Calculated properties

r²SCAN run on SnO2 in P42/nmc (remark: doubtful: it includes the strain energy of another functional's geometry) finished: formation energy from the elements = -1.7 eV atom⁻¹ [measured: SnO2 (rutile, P42/mnm): formation enthalpy = -580 kJ/mol]
PBEsol run on ordered In₀.₆Al₀.₄P₀.₆As₀.₄ in Cm finished: minimum first-shell distance around Al = 2.364 Å, largest Al–ligand distance in the first coordination shell = 2.454 Å
PW91 run on HfZrO4 in P-4m2 finished: volume = 11 Å3/atom
PBE run on FeNi₆Pt in Fm3̄m, -1% biaxial strain in the (111) plane finished: computed band gap = 0.0 eV
PBEsol run on tetragonal CdCu₂GeSe₄, -1.2% biaxial strain in the (001) plane (remark: doubtful) finished: ⟨σ∥⟩ (tension positive) = -0.653 GPa
PET-OMat-S (machine-learned potential) run on CdHg3S3Te in Pmm2 finished: volume = 24 Å3/atom
SCAN run on ordered SnS₀.₅Se₀.₂₅Te₀.₂₅, two-dimensional structure, on the lattice of Ge4S2SeTe (remark: doubtful: it relaxed to a cell whose proportions differ from the given one's by over 8%) finished: valence band maximum below the vacuum level = 4.1 eV
PBE run on GaInO₃ in R3̄ finished: formation energy from the elements = -1.7 eV atom⁻¹